DFT results

compound, symmetry, system, theory, remark, net spin moment [μB/atom], measured
Pb2FeTaO6, Pmm2, -2% biaxial strain in the (010) plane, GGA-PBE, not the ground state, 0.4, -
CdFeOS, "R3m, No. 160", -, optB88-vdW, -, 0.9, -
BaSrRu2O6, Imm2, at 20 GPa, r²SCAN, -, 0.4, -
Gd3Au6Ga2, "Im-3m, No. 229", -, PBE+U, -, 2.1, -
Sc2NiFeO6, R3, -, rev-vdW-DF2+U, -, 0.2, -
TiNbO4, "P-4m2, No. 115", -, GGA-PBEsol, -, 0.0, -
Fe2CuNi5, Pmmm, -0.5% biaxial strain in the (001) plane, r²SCAN, -, 1.2, -
MnGaAlS4, -, nanosheet, GGA-PBE, not the ground state, 0.6, -
spinel cobalt chromite, -, -, r²SCAN, -, 0.4, "saturation moment per atom 0.0257 μB (spinel, 0 K)"
Mn2SbCl, "P-6m2, No. 187", -, HSE06, -, 0.0, -
Mn3FeNi12, "P4/mmm, No. 123", -, GGA-PBEsol, -, 1.1, -
Bi2FeAlO6, R-3, "+2% biaxial strain in the (0001) plane, other dimensions held", HSE06, -, 0.5, -
B2 CoFe, Pm-3m, "+3% uniaxial strain along [111], other dimensions held", r²SCAN, -, 2.4, unstrained CoFe (Pm-3m): saturation moment per atom 2.42 μB (ordered alloy)
Pr2O3 (praseodymium sesquioxide), "P-3m1, No. 164", +1% uniaxial strain along [0001], HSE06, -, 0.8, -
KNaMn4O8, "Pmmn, No. 59", -, PBE+U, -, 1.0, -
FeCoMnNi, "P4mm, No. 99", -, GGA-PBE, -, 2.2, "FeCoMnNi (fcc, Fm-3m): saturation moment per atom 0.19 μB (as-cast, not at 0 K)"
NiZn5O6, "P3m1, No. 156", -2% biaxial strain in the (0001) plane, GGA-PBEsol, -, 0.2, -
rutile ferrous fluoride, -, on the lattice of MnF2, r²SCAN+rVV10, -, 0.0, "FeF2 (amorphous): saturation moment per atom 1.3 μB (film, approximate; saturated at high field, below 21 K, magnetization)"
Sr2MnVO6, P4/mmm, on the lattice of Ca2MnVO6, GGA-PBEsol, -, 0.3, -
CoTiSbO6, P42nm, -, r²SCAN, -, 0.0, -
RbScCuN2, "P-4m2, No. 115", +3.6% shear strain between [100] and [001], PW91, -, 0.0, -
V8CrAu2Al, Pmmm, -, GGA-PBE, -, 0.0, -
CsCl-type HfCo, -, -, SCAN, -, 0.5, -
SrRuO3 (SRO), "Imma, No. 74", -1.5% biaxial strain in the (001) plane, GGA-PBEsol, -, 0.4, "unstrained SrRuO3 (perovskite): saturation moment per atom 0.32 μB (approximate, ground state)"